{"formula": "dried amorphous SiO2, with strained, exposed Si and 1.4 free OH per nm²", "case": "reaction O-H* + HfCl4 → O-HfCl3* + HCl at a full inhibitor layer of aniline (bound by aniline → C6H6N* + H*; 1.4 per nm²), less one molecule per cell,, 1.45 nm² cell, gas at 10 Pa", "xc": "transition-state theory on r2SCAN+rVV10", "remark": "not checked against measurements; one patch of a glass that a learned potential made; the slab has a lower form; with estimated vibrations", "log10(A / s⁻¹) for the reaction from the adsorbed state at 250 °C": 13.3, "common logarithm of the forward reaction rate coefficient (per second, from the adsorbed state) at 250 °C": 0.9}
{"formula": "bare Mo(110)", "case": "reaction [C2H5O]* + Ru(tmm)(CO)3 → [C2H5O]Ru(tmm)(CO)2* + CO (Ru(tmm)(CO)3 = tricarbonyl(trimethylenemethane)ruthenium) at a full inhibitor layer of ethanol (bound by EtOH → C2H5O* + ½ H2; 5.9 per nm²), 1.54 nm² cell, gas at 10 Pa", "xc": "transition-state theory on r2SCAN+rVV10", "remark": "not checked against measurements; from a constrained structure, not a true saddle; with estimated vibrations", "log10(A / s⁻¹) for the reaction from the adsorbed state at 250 °C": 10.6, "common logarithm of the forward reaction rate coefficient (per second, from the adsorbed state) at 250 °C": -14.5}
{"formula": "Cu (111), bare", "case": "reaction Ti(NMe2)4 → Ti(NMe2)3* + NMe2* (Ti(NMe2)4 = tetrakis(dimethylamido)titanium), 0.88 nm² slab cell, gas phase at 10 Pa", "xc": "transition-state theory on r2SCAN+rVV10", "remark": "this method missed its lab check on sticking probabilities; crowded by its periodic images", "log10(A / s⁻¹) for the reaction from the adsorbed state at 250 °C": 12.2, "common logarithm of the forward reaction rate coefficient (per second, from the adsorbed state) at 250 °C": 5.9}
{"formula": "Ru (0001), bare", "case": "reaction [C4H10O3P]H* + Ru(EtCp)(dmpd) → [C4H10O3P]Ru(EtCp)* + Hdmpd (Ru(EtCp)(dmpd) = (2,4-dimethylpentadienyl)(ethylcyclopentadienyl)ruthenium) at a full inhibitor layer of butylphosphonic acid (bound by BuPO3H2 → PC4H10O3* + ½ H2; 5.7 per nm²), less one molecule per cell,, 1.57 nm² slab cell, gas phase at 10 Pa", "xc": "transition-state theory on r2SCAN+rVV10", "remark": "not checked against measurements; from a constrained structure, not a true saddle; the reference layer relaxed to a lower form; with estimated vibrations", "log10(A / s⁻¹) for the reaction from the adsorbed state at 250 °C": 14.0, "common logarithm of the forward reaction rate coefficient (per second, from the adsorbed state) at 250 °C": -26.8}